| compound | space group | theory | refractive index at 589 nm with excitons | experiment |
|---|---|---|---|---|
| AlScIn2N4 | R-3m | HSE06+BSE | 2.828 | - |
| AlPO4 | Cmmm | HSE06+BSE | 1.824 | AlPO4 (berlinite, hexagonal, P3121): refractive index 1.529 (at 589 nm) |